Calculated properties

* orthorhombic SiS₂ (#72), C dopant on a S site, 1/24 substitution: LDA (remark: doubtful) calculated widest DOS gap near the Fermi level EF 1.059 eV
* Cd3Hg2ZnS6 (P3m1), I substituting for S (next to 4 Cd), 1 in 18: r2SCAN calculated widest DOS gap near the Fermi level EF 0.459 eV, calculated energy gap between occupied and unoccupied states 0.000 eV